InCdPSe (space group R3m)
functional: r2SCAN+rVV10 shifted to the HSE06 gap
computed offset of the absorption onset above the band gap: 0.05 eV
threshold energy for direct absorption of 10 per micrometer: 2.60 eV
direct optical absorption coefficient α at λ = 589 nm: 5.7 per μm
ideal PCE at 0.5 μm absorber thickness (direct transitions only): 31.2 %

YRhF7 (space group P21/c)
functional: r2SCAN shifted to the HSE06 gap
computed offset of the absorption onset above the band gap: 0.01 eV
threshold energy for direct absorption of 10 per micrometer: 2.37 eV
direct optical absorption coefficient α at λ = 589 nm: 0.00 per μm
ideal PCE at 0.5 μm absorber thickness (direct transitions only): 10.0 %